Calculated properties

According to DFT (PBEsol), Y12AlSn3 (P4/mmm) (with the lattice vectors of La12AlSn3) has a theoretical electronic band gap of 0.0 eV.
At the hybrid DFT (HSE06) level, K2CeAg2S4 (C2/m) (-3% uniaxial strain along [001]) (remark: doubtful: the pseudopotential, basis or grid may have caused an error) shows a theoretical electronic band gap of 1.4 eV.
According to hybrid DFT (HSE06), cubic rubidium cadmium chloride (Pm-3m) has a theoretical electronic band gap of 3.2 eV.
At the MS1 level, Ca2GeSe4 (P21/m) shows a theoretical electronic band gap of 1.6 eV.